1. 2H-WSe2, Cl-for-Se substitution next to a missing W atom (Cl_Se–v_W), 2H polytype, at the measured lattice, charge 0, C1 but nearly Cs symmetry: RPBE (remark: the ground state's spin is unsure) mean distance from Cl to 2 W neighbours (for the defect's Cl) 2.460 Å